| compound | space group | case | theory | remark | result |
|---|---|---|---|---|---|
| osbornite (titanium(III) nitride) | - | crystal structure from r2SCAN | PBEsol + Boltzmann transport with a constant mean free path | the same calculation in r2SCAN missed its lab check | Hall carrier concentration nH at 295 K (from the magnitude of the mean RH) 7.14 ×10²² cm⁻³; Hall mobility μH at 295 K per nanometer of mean free path 1.45 cm² V⁻¹ s⁻¹ |
| YCBr | C2/m, no. 12 | r2SCAN-optimized geometry with lattice parameters b < a < c | PBEsol + Boltzmann transport with a constant mean free path | the same calculation in r2SCAN missed its lab check; without dispersion, so weakly bound layers or chains may lie too far apart; so anisotropic that a polycrystal's value can lie far from the mean; numerically unsure, as it hardly conducts in one direction | Hall carrier concentration nH at 295 K (from the magnitude of the mean RH) 1.83 ×10²² cm⁻³ |
| ScZn2 | P6_3/mmc, no. 194 | crystal structure from r2SCAN | LAK + Boltzmann transport with a constant mean free path | the same calculation in r2SCAN missed its lab check | Hall carrier concentration nH at 295 K (from the magnitude of the mean RH) 4.70 ×10²² cm⁻³; Hall mobility μH at 295 K per nanometer of mean free path 0.851 cm² V⁻¹ s⁻¹ |
| ScOsGe | P-62m, no. 189 | crystal structure from r2SCAN | r2SCAN + Boltzmann transport with a constant mean free path | this method missed its lab check; may not be converged; the bands' parts of the mean Hall coefficient nearly cancel, so unequal scattering could change even its sign; so anisotropic that a polycrystal's value can lie far from the mean; numerically unsure, as it hardly conducts in one direction | Hall carrier concentration nH at 295 K (from the magnitude of the mean RH) 1.20 ×10²² cm⁻³ |
| ZrNiGa | P-62m | r2SCAN structure | PBEsol + Boltzmann transport with a constant mean free path | the same calculation in r2SCAN missed its lab check; so anisotropic that a polycrystal's value can lie far from the mean | Hall carrier concentration nH at 295 K (from the magnitude of the mean RH) 0.377 ×10²² cm⁻³ |
| Zr5Sn3C | P6_3/mcm, no. 193 | crystal structure from r2SCAN | LAK + Boltzmann transport with a constant mean free path | the same calculation in r2SCAN missed its lab check; so anisotropic that a polycrystal's value can lie far from the mean | Hall carrier concentration nH at 295 K (from the magnitude of the mean RH) 1.57 ×10²² cm⁻³; Hall mobility μH at 295 K per nanometer of mean free path 1.78 cm² V⁻¹ s⁻¹ |
| RbCu4Se3 | P4/mmm, no. 123 | crystal structure from r2SCAN | PBEsol + Boltzmann transport with a constant mean free path | the same calculation in r2SCAN missed its lab check; so anisotropic that a polycrystal's value can lie far from the mean | Hall carrier concentration nH at 295 K (from the magnitude of the mean RH) 0.506 ×10²² cm⁻³; Hall mobility μH at 295 K per nanometer of mean free path 3.69 cm² V⁻¹ s⁻¹ |
| CaCu4P2 | P42/mnm | r2SCAN structure | r2SCAN + Boltzmann transport with a constant mean free path | this method missed its lab check; so anisotropic that a polycrystal's value can lie far from the mean | Hall carrier concentration nH at 295 K (from the magnitude of the mean RH) 1.00 ×10²² cm⁻³; Hall mobility μH at 295 K per nanometer of mean free path 2.04 cm² V⁻¹ s⁻¹ |
| CaPdIn2 | Cmcm, no. 63 | structure optimized with r2SCAN, axes chosen so that b > c > a | r2SCAN+SOC + Boltzmann transport with a constant mean free path | the same calculation in r2SCAN missed its lab check | Hall carrier concentration nH at 295 K (from the magnitude of the mean RH) 9.65 ×10²² cm⁻³; Hall mobility μH at 295 K per nanometer of mean free path 0.402 cm² V⁻¹ s⁻¹ |
| Hg3Tl | Pm-3m, no. 221 | crystal structure from r2SCAN | r2SCAN + Boltzmann transport with a constant mean free path | this method missed its lab check | Hall carrier concentration nH at 295 K (from the magnitude of the mean RH) 1.01 ×10²² cm⁻³; Hall mobility μH at 295 K per nanometer of mean free path 4.32 cm² V⁻¹ s⁻¹ |
| β1-NiZn | P4/mmm, no. 123 | crystal structure from r2SCAN | PBEsol + Boltzmann transport with a constant mean free path | the same calculation in r2SCAN missed its lab check; so anisotropic that a polycrystal's value can lie far from the mean | Hall carrier concentration nH at 295 K (from the magnitude of the mean RH) 50.9 ×10²² cm⁻³; Hall mobility μH at 295 K per nanometer of mean free path 0.127 cm² V⁻¹ s⁻¹ |
| La2RhIn8 | P4/mmm, no. 123 | crystal structure from r2SCAN | HSE06 + Boltzmann transport with a constant mean free path | the same calculation in r2SCAN missed its lab check; so anisotropic that a polycrystal's value can lie far from the mean | Hall carrier concentration nH at 295 K (from the magnitude of the mean RH) 1.55 ×10²² cm⁻³; Hall mobility μH at 295 K per nanometer of mean free path 2.25 cm² V⁻¹ s⁻¹ |